Task: estimate the PET-OMAD-S (machine-learned potential) result for cubic RhMo₃ (space group Pm3̄n, no. 223).
Answer: longitudinal acoustic velocity (polycrystalline average) 5.927 km s⁻¹, polycrystalline transverse sound velocity 2.878 km s⁻¹ and Debye temperature from elastic constants 391.1 K

Task: estimate the r2SCAN result for orthorhombic AlFe₂Sc₂ (space group Immm, no. 71).
Answer: longitudinal acoustic velocity (polycrystalline average) 5.096 km s⁻¹, polycrystalline transverse sound velocity 2.482 km s⁻¹ and Debye temperature from elastic constants 323.1 K

Task: estimate the MACE-MPA-0 (machine-learned potential) result for cubic GaCoFeRu (space group F4̄3m, no. 216).
Answer: longitudinal acoustic velocity (polycrystalline average) 5.968 km s⁻¹, polycrystalline transverse sound velocity 3.115 km s⁻¹ and Debye temperature from elastic constants 442.5 K

Q: What does PET-OMat-S (machine-learned potential) give for cubic Pb₂Rh (space group Fm3̄m, no. 225)?
A: The longitudinal acoustic velocity (polycrystalline average) is 2.643 km s⁻¹, the polycrystalline transverse sound velocity is 0.616 km s⁻¹ and the Debye temperature from elastic constants is 71.63 K.

Q: What does PET-OMat-S (machine-learned potential) give for cubic Ag₂Yb (space group Fd3̄m, no. 227)?
A: The longitudinal acoustic velocity (polycrystalline average) is 3.134 km s⁻¹, the polycrystalline transverse sound velocity is 1.348 km s⁻¹ and the Debye temperature from elastic constants is 164.5 K.

Task: estimate the MACE-MPA-0 (machine-learned potential) result for cubic SnFeMnV (space group F4̄3m, no. 216).
Answer: longitudinal acoustic velocity (polycrystalline average) 5.131 km s⁻¹, polycrystalline transverse sound velocity 2.564 km s⁻¹ and Debye temperature from elastic constants 358.7 K

Task: estimate the PET-OMat-S (machine-learned potential) result for cubic MnUBa₂O₆ (space group Fm3̄m, no. 225) (remark: doubtful: the cell is unstable against strain in DFT).
Answer: longitudinal acoustic velocity (polycrystalline average) 4.901 km s⁻¹, polycrystalline transverse sound velocity 2.724 km s⁻¹ and Debye temperature from elastic constants 360.8 K

Task: estimate the r2SCAN result for orthorhombic Pt₅PdFe₃Mn (space group Pmm2, no. 25) (remark: not the ground state).
Answer: longitudinal acoustic velocity (polycrystalline average) 4.516 km s⁻¹, polycrystalline transverse sound velocity 2.240 km s⁻¹ and Debye temperature from elastic constants 307.3 K

Q: What does HSE06 give for rhombohedral NiCaBr₆ (space group R3̄, no. 148) (remark: doubtful: two programs disagree under PBEsol)?
A: The longitudinal acoustic velocity (polycrystalline average) is 2.953 km s⁻¹.

Task: estimate the SevenNet-l3i5 (machine-learned potential) result for cubic Zr₃As₄ (space group I4̄3d, no. 220).
Answer: longitudinal acoustic velocity (polycrystalline average) 5.252 km s⁻¹, polycrystalline transverse sound velocity 2.426 km s⁻¹ and Debye temperature from elastic constants 302.5 K

Task: estimate the SevenNet-l3i5 (machine-learned potential) result for CrAl12 (space group Im-3).
Answer: longitudinal acoustic velocity (polycrystalline average) 6.727 km s⁻¹, polycrystalline transverse sound velocity 3.242 km s⁻¹ and Debye temperature from elastic constants 429.1 K

Q: What does PBEsol give for cubic InWSr₂O₆ (space group Fm3̄m, no. 225)?
A: The longitudinal acoustic velocity (polycrystalline average) is 5.918 km s⁻¹, the polycrystalline transverse sound velocity is 2.964 km s⁻¹ and the Debye temperature from elastic constants is 416.6 K.